First-principles data

crystal & space group & theory & spin moment of Mo [μB] \\
\hline
delta-molybdenum mononitride & P6$_{3}$mc, hexagonal & MS2 & 0.00 \\
cubic Mo$_{4}$GaS$_{8}$ & - & vdW-DF-cx & 0.15 \\
monoclinic MoO2 & P21/c & revPBE & 0.00 \\
orthorhombic molybdenum tribromide & Pmmn, orthorhombic & revPBE+D3 & 1.58 \\
tetragonal dimolybdenum nitride & I4$_{1}$/amd, tetragonal & B3LYP & 0.00 \\
hexagonal Mo$_{5}$Ge$_{3}$ & P6$_{3}$/mcm, hexagonal & PBEsol & 0.00 \\
MoF5 & C2/m & r2SCAN-L & 0.46 \\
monoclinic molybdenum sesquisulfide & P2$_{1}$/m, monoclinic & r2SCAN+D4 & 0.10 \\